Computed values

Q: What does r2SCAN give for B in hcp Ru at the symmetric tilt grain boundary with boundary plane (11-21) and rotation axis [1-100] (substituting on the most open Ru site, one solute atom per 0.84 nm²) (remark: this method missed its lab check)?
A: The segregation energy from an interstitial site in bulk Ru (negative if bound) is -0.05 eV.